Sc at the (10-12)[1-210] symmetric tilt boundary in hexagonal close-packed Ru, substituted for Ru, areal solute concentration 5.84 atoms/nm²; r²SCAN + Landauer transport (remark: this method missed its lab check on pure metals' clean boundaries; may not be converged); added area-specific resistance vs. the undoped boundary 0.118 fΩ m²; area-specific resistance 0.663 fΩ m²; mean electron reflectance 53.6 %; G/A (Landauer) 0.8084 ×10¹⁵ S/m²
Al-decorated Σ5 (210)[001] symmetric tilt grain boundary in bcc Mo, substituted for Mo, areal solute concentration 1.13 atoms/nm²; LAK + Landauer transport (remark: the same calculation in r2SCAN missed its lab check on pure metals' clean boundaries; may not be converged); added area-specific resistance vs. the undoped boundary 0.036 fΩ m²; area-specific resistance 1.03 fΩ m²; mean electron reflectance 54.5 %; G/A (Landauer) 0.5306 ×10¹⁵ S/m²
Al segregated at the fcc Rh Σ5 (310)[001] symmetric tilt GB, substituted for Rh, areal solute concentration 4.38 atoms/nm²; LAK + Landauer transport (remark: the same calculation in r2SCAN missed its lab check on pure metals' clean boundaries; may not be converged); added area-specific resistance vs. the undoped boundary 0.209 fΩ m²; area-specific resistance 0.711 fΩ m²; mean electron reflectance 62.9 %; G/A (Landauer) 0.8842 ×10¹⁵ S/m²
O at the asymmetric 35.4° grain boundary (1 -4 1)/(-11 -4 5) (Σ27) in fcc Cu, lowest-energy configuration from the search, coverage 4.92 nm⁻²; PBEsol + Landauer transport (remark: the same calculation in r2SCAN missed its lab check on pure metals' clean boundaries; the solute changed the boundary's structure; a lower structure may exist); added area-specific resistance vs. the undoped boundary 0.554 fΩ m²; area-specific resistance 0.721 fΩ m²; mean electron reflectance 45.0 %; G/A (Landauer) 0.6236 ×10¹⁵ S/m²
Mn substituting for Al at the Σ3 (111)[1-10] symmetric tilt grain boundary in CsCl-type NiAl, 7.04 at/nm² of solute; PBEsol + Landauer transport (remark: the same calculation in r2SCAN missed its lab check on pure metals' clean boundaries; what a magnetic solute adds depends strongly on the functional; may not be converged); added area-specific resistance vs. the undoped boundary 0.705 fΩ m²; area-specific resistance 1.38 fΩ m²; mean electron reflectance 60.0 %; G/A (Landauer) 0.4337 ×10¹⁵ S/m²
F in an interstitial site of the Σ3 (111)[1-10] symmetric tilt boundary of CsCl-type RuAl, 6.49 at/nm² of solute; PBEsol + Landauer transport (remark: the same calculation in r2SCAN missed its lab check on pure metals' clean boundaries; the functionals differ widely on the added resistance; may not be converged); added area-specific resistance vs. the undoped boundary 0 fΩ m²; area-specific resistance 1.50 fΩ m²; mean electron reflectance 67.5 %; G/A (Landauer) 0.4502 ×10¹⁵ S/m²